First-principles data

| crystal | symmetry | case | theory | computed band gap E$_{g}$ [eV] |
|---|---|---|---|---|
| MgZn$_{2}$In$_{2}$Se$_{6}$ | P1 | -1% biaxial strain parallel to (100) | optB86b-vdW | 0.94 |